Simulation summary

With LDA, we obtain for Ta<sub>5</sub>Nb<sub>4</sub> [Fmmm] (-2.25% uniaxial strain along [010]) an electronic DOS in a window of about ±0.2 eV centered on the Fermi energy of 1.437 states/eV per atom.
Calculations on LaCuAl [P-6m2] with optB88-vdW yield an electronic DOS in a window of about ±0.2 eV centered on the Fermi energy of 1.052 states/eV per atom, a mean Fermi speed of 2.777 10⁵ m/s, a VRH shear modulus G of 20.39 GPa, a Young's modulus E in the Hill approximation of 55.10 GPa, an elastic constant C<sub>11</sub> of 114.5 GPa and an elastic constant C<sub>12</sub> of 53.33 GPa.
With HSE06, we obtain for In3Al2N4As [Imm2] (-0.8% biaxial strain in the (001) plane) an electronic DOS in a window of about ±0.2 eV centered on the Fermi energy of 0.048 states/eV per atom.
Calculations on Nb<sub>6</sub>Cr<sub>2</sub>Sn [Imm2] (-1.5% biaxial strain in the (001) plane) with r2SCAN yield an electronic DOS in a window of about ±0.2 eV centered on the Fermi energy of 0.973 states/eV per atom, a strain-induced change in total energy of 6.774 meV atom⁻¹ and a mean in-plane normal stress in the tension-positive convention of -3.967 GPa.
Calculations on AgCu<sub>4</sub>S<sub>4</sub> [P-3m1] with PBEsol yield an electronic DOS in a window of about ±0.2 eV centered on the Fermi energy of 0.245 states/eV per atom.
With r2SCAN, we obtain for BaCaBi [P4/nmm] an electronic DOS in a window of about ±0.2 eV centered on the Fermi energy of 1.648 states/eV per atom, a VRH shear modulus G of 12.21 GPa, a Young's modulus E in the Hill approximation of 31.52 GPa, an elastic constant C<sub>11</sub> of 46.01 GPa, an elastic constant C<sub>12</sub> of 16.49 GPa and an elastic constant C<sub>13</sub> of 14.45 GPa.
Calculations on Cd<sub>2</sub>PtSn [Cmc2<sub>1</sub>] (+1% uniaxial strain along [001]) with PBEsol yield an electronic DOS in a window of about ±0.2 eV centered on the Fermi energy of 0.336 states/eV per atom.
With rev-vdW-DF2, we obtain for NbMo<sub>2</sub>S<sub>4</sub>Se<sub>2</sub> [P3m1] an electronic DOS in a window of about ±0.2 eV centered on the Fermi energy of 0.361 states/eV per atom.